Calculated properties

We ran DFT (PBEsol) on ZnNi5 (Cmmm, orthorhombic) (under uniaxial strain of -3% in the [100] direction) and found that its density of states within about 0.2 eV of the Fermi level is 1.271 states/eV per atom, its spin polarisation near the Fermi level is -55.77 %, its largest spin moment on one atom is 0.431 μB, its energy relative to the unstrained cell is 4.249 meV/atom and its uniaxial stress, positive in tension is -4.045 GPa.